First-principles data

Formula & Space group & System & observed & Functional & Remark & Result \\
\hline
Rb2Pt3S4 & Fmmm & - & - & hybrid DFT (HSE06) & - & calculated electronic band gap 2.4 eV \\
Ruddlesden-Popper Rb3Cd2Cl7 & - & - & - & hybrid DFT (HSE06) & - & average volume per atom 31 Å3/atom \\
AgCrTiS4 & P2/m & neutral native Cr interstitial (Cr(i)), periodic cell with 28 atoms & - & hybrid DFT (HSE06) & - & calculated energy separation between the highest filled and lowest empty states 0.599 eV; net magnetic moment of the simulation cell (spin only) 18 Bohr magnetons; largest single-site spin moment (m_max) 3.705 Bohr magnetons \\
HfTiS4 & - & Nb-on-Hf substitution (NbHf) in a sheet, 1/6 substitution & - & DFT (r2SCAN) & doubtful & energy of substitution 2.1 eV \\
HfNi4Al3 & R-3m & Si substituting for Al (8-fold site), 1 in 12 & - & MACE-MPA-0 (machine-learned potential) & - & energy of substitution 0.4 eV \\
Ca2RhPt3 & R-3m & Au-on-Pt substitution (AuPt), 1/12 substitution & - & DFT (r2SCAN) & - & a-axis length 5.403 angstrom; cell length c 13.16 angstrom; average distance from the impurity site to the 6 nearest atoms 2.727 angstrom; relative variation of the volume per atom 0.775 % \\
stannite-type CuMn2InSe4 & - & neutral native Mn interstitial (Mn(i)), periodic cell with 32 atoms & - & DFT (r2SCAN) & - & max. displacement of host atoms 1.794 angstrom \\
δ-Cr & - & Pb substitutional (PbCr) (14-fold site), 1/32 substitution & - & MS-PBEl & - & near-Fermi-level density of states (DOS, window half-width ≈ 0.4 eV) 0.778 states/eV per atom \\
HfTiCo2Cu2Al2 & P-4m2 & neutral Ti-on-Cu antisite, 32-atom cell & - & DFT (PBEsol) & - & near-Fermi-level density of states (DOS, window half-width ≈ 0.4 eV) 0.710 states/eV per atom \\
Y2OBr2 & C2/m & 2D form, 2-layer slab & - & rVV10 & - & vacuum work function 4.5 eV \\
Ge3Si2C & I-4m2 & - & - & DFT (PBEsol) & - & lowest optical phonon frequency at Γ (imaginary shown as negative) 86.26 cm⁻¹ \\
Pt3Pd3GeSi2 & P3 & neutral Pt-on-Pd antisite, 27-atom cell & - & DFT (PBEsol) & - & near-Fermi-level density of states (DOS, window half-width ≈ 0.4 eV) 0.214 states/eV per atom \\
TaHf2S4TeSe & Cm & - & - & DFT (LDA) & - & near-Fermi-level density of states (DOS, window half-width ≈ 0.4 eV) 0.523 states/eV per atom \\
CaGa3Al & I4mm & (100)-oriented surface, thickness t = 8.6 Å & - & r2SCAN+SOC & doubtful: it includes the strain energy of another functional's geometry & γ_surf 0.8 J/m^2 \\
LaPd9In2 & P4/mmm & neutral Pd vacancy (VPd) (site 2 of 4), periodic cell with 24 atoms & - & hybrid DFT (HSE06) & - & near-Fermi-level density of states (DOS, window half-width ≈ 0.4 eV) 0.306 states/eV per atom \\
InGa3Al4As8 & Pm & neutral As-on-Ga antisite (site 2 of 3), 32-atom cell, from the pure elements & - & hybrid DFT (HSE06) & doubtful: it includes the strain energy of another functional's geometry & formation energy E_f 2.3 eV \\
AlAsO4 & Cmmm & N-on-O substitution (NO) (next to 2 Al and 1 As), 1/32 substitution & - & r2SCAN0 & - & calculated maximum bandgap in the neighbourhood of the Fermi energy 4.702 eV; calculated energy separation between the highest filled and lowest empty states 4.702 eV; net magnetic moment of the simulation cell (spin only) 1 Bohr magnetons; largest single-site spin moment (m_max) 0.695 Bohr magnetons \\
ZrMnFeP2 & I-4m2 & Sc-on-Zr substitution (ScZr), 1/5 substitution & - & TM & - & near-Fermi-level density of states (DOS, window half-width ≈ 0.4 eV) 0.596 states/eV per atom \\
ReB2-type RuB2 & P63/mmc & (10-10)-oriented surface, thickness t = 7.5 Å & - & DFT (r2SCAN) & - & vacuum work function 4.9 eV \\
La2IrPd3Ga4 & P-4m2 & neutral Pd on the La site (PdLa), periodic cell with 30 atoms & - & DFT (r2SCAN) & - & near-Fermi-level density of states (DOS, window half-width ≈ 0.4 eV) 0.537 states/eV per atom \\
Ba8Mg & I4/mmm & (100)-oriented surface, thickness t = 14.2 Å & - & BEEF-vdW & doubtful: it includes the strain energy of another functional's geometry & γ_surf 0.3 J/m^2 \\
ZnO & P3m1 & Cd-on-Zn substitution (CdZn) (site 4 of 5), 1/15 substitution & undoped ZnO (phase not stated): band gap 3.2 eV (probably optical gap) & DFT (r2SCAN) & - & calculated maximum bandgap in the neighbourhood of the Fermi energy 1.003 eV; calculated energy separation between the highest filled and lowest empty states 1.003 eV \\
YNi2Al2 & I4/mmm & (100) surface, 8.1 Å film & - & DFT (PBEsol) & - & near-Fermi-level density of states (DOS, window half-width ≈ 0.2 eV) 0.709 states/eV per atom \\
CaCoCuGe2 & I-4m2 & - & - & DFT (r2SCAN) & - & near-Fermi-level density of states (DOS, window half-width ≈ 0.4 eV) 0.443 states/eV per atom; spin polarization around the Fermi energy -15.28 %; largest single-site spin moment (m_max) 1.387 Bohr magnetons \\